{"compound": "ZrSeS", "space_group": "P63mc", "method": "r2SCAN+rVV10", "slope of E_g versus pressure [meV/GPa]": -41.9, "theoretical bandgap volume deformation potential α_V [eV]": 1.18, "K [GPa]": 28.1}
{"compound": "Li2B2O8H4", "space_group": "P21/c, monoclinic", "method": "r2SCAN+rVV10", "slope of E_g versus pressure [meV/GPa]": -0.2, "theoretical bandgap volume deformation potential α_V [eV]": 0.01, "theoretical direct-gap volume deformation potential a_V [eV]": -0.02, "K [GPa]": 40.3}
{"compound": "Au3BiO6", "space_group": "C2/m, monoclinic", "method": "DFT (r2SCAN)", "slope of E_g versus pressure [meV/GPa]": -10.8, "theoretical bandgap volume deformation potential α_V [eV]": 1.04, "theoretical direct-gap volume deformation potential a_V [eV]": 0.72, "K [GPa]": 96.1}
{"compound": "LiH3As2O7", "space_group": "C2/m", "method": "DFT (r2SCAN)", "slope of E_g versus pressure [meV/GPa]": 65.6, "theoretical bandgap volume deformation potential α_V [eV]": -2.76, "theoretical direct-gap volume deformation potential a_V [eV]": -4.05, "K [GPa]": 42.1}